First-principles data

We ran PET-MAD-S 1.6 (machine-learned potential) on InGa4Al3Sb8 (R3m) (+2.4% biaxial strain in the (10-10) plane) and found that its strain energy per atom is 10.26 meV/atom and its mean biaxial stress (tension positive) is 2.214 GPa.
When In2TeS (Fmmm) (+3% biaxial strain in the (010) plane) is calculated with r2SCAN, the strain energy per atom is 9.471 meV/atom and the mean biaxial stress (tension positive) is 1.644 GPa.
When ordered Mg0.5Zn0.5O (No. 115) ([100], [001] shear strain component = +1.5%) is calculated with LDA, the strain energy per atom is 0.546 meV/atom and the shear stress τ is 1.006 GPa.
When ordered BaHf0.5Zr0.5O3 (No. 123) (under biaxial strain of -2.4% in the (110) plane) is calculated with PET-MAD-S 1.6 (machine-learned potential), the strain energy per atom is 18.15 meV/atom and the mean biaxial stress (tension positive) is -8.623 GPa.
When titanium tantalum carbide (TiTaC2) (No. 123) (+2% strain along the [100] axis, no transverse cell relaxation) is calculated with MACE-MPA-0 (machine-learned potential), the strain energy per atom is 7.685 meV/atom and the σ_uniaxial (tensile > 0) is 11.27 GPa.
When cesium cadmium lead bromide (Cs2CdPbBr6) (No. 123) (under biaxial strain of +1.5% in the (100) plane) is calculated with PET-MAD-S 1.6 (machine-learned potential), the strain energy per atom is 2.696 meV/atom and the mean biaxial stress (tension positive) is 0.732 GPa.
When delta-MoN (P63mc) (-2% biaxial strain in the (0001) plane) is calculated with PET-OMat-S (machine-learned potential), the strain energy per atom is 12.49 meV/atom and the mean biaxial stress (tension positive) is -10.14 GPa.
When Al2PAs (P3m1) (-2% uniaxial strain along [0001]) is calculated with PET-MAD-S 1.6 (machine-learned potential), the strain energy per atom is 4.025 meV/atom and the σ_uniaxial (tensile > 0) is -3.015 GPa.
We ran Tersoff (force field) on SiGe (Ama2) (+3% shear strain between [001] and [010]) and found that its strain energy per atom is 4.103 meV/atom and its shear stress τ is 2.058 GPa.
When ordered Sn0.5Ge0.5O2 (No. 14) (under biaxial strain of +1.6% in the (001) plane) is calculated with PBEsol, the strain energy per atom is 6.581 meV/atom and the mean biaxial stress (tension positive) is 6.515 GPa.
We ran revPBE+D3(BJ) on wurtzite indium antimonide (+1% equibiaxial strain in (11-20), other strain components zero) and found that its strain energy per atom is 2.048 meV/atom and its mean biaxial stress (tension positive) is 0.965 GPa.
When ordered Ga0.5Al1.5O3 (No. 146) ([11-20], [0001] shear strain component = +3.6%) is calculated with MACE-MPA-0 (machine-learned potential), the strain energy per atom is 4.252 meV/atom and the shear stress τ is 4.183 GPa.